Calculated properties

Formula & Space group & System & Functional & Result \\
\hline
PbSnSSe & R-3m & (0001) in-plane biaxial strain of -3% & r2SCAN+rVV10 & strain energy 12.34 meV per atom; direction-averaged in-plane stress σ$_{ip}$ (positive for tension) -2.511 GPa \\
B3 beryllium monosulfide & - & uniaxially strained by -1% along [001] & PBEsol & strain energy 0.588 meV per atom; uniaxial stress (+ tensile, − compressive) -1.201 GPa \\
half-Heusler titanium cobalt antimonide & - & (001) in-plane biaxial strain of +0.75% & r2SCAN & strain energy 1.612 meV per atom; direction-averaged in-plane stress σ$_{ip}$ (positive for tension) 2.379 GPa \\
BaBi2Al2O7 & R32 & -0.75% biaxial strain in the (0001) plane & r2SCAN & strain energy 0.892 meV per atom; direction-averaged in-plane stress σ$_{ip}$ (positive for tension) -1.078 GPa \\